First-principles data

DFT-r2SCAN predicts that chromium germanium carbide MAX phase has a min ω_opt(Γ) of 91 cm^-1 and an ω_max(Γ) without LO-TO splitting of 672 cm^-1. r²SCAN+rVV10 gives alpha-diboron trioxide (space group No. 152) a min ω_opt(Γ) of 128 cm^-1 and a highest Γ-point phonon frequency including LO–TO splitting of 1591 cm^-1. DFT-r2SCAN predicts that NiCoSe₄ (space group No. 14) has a min ω_opt(Γ) of 109 cm^-1 and an ω_max(Γ) without LO-TO splitting of 252 cm^-1. r²SCAN+U gives TiVO₄ (space group No. 65) a min ω_opt(Γ) of -188 cm^-1. DFT-r2SCAN gives NbCr2C2 (space group P-3m1) a min ω_opt(Γ) of 167 cm^-1 and an ω_max(Γ) without LO-TO splitting of 650 cm^-1.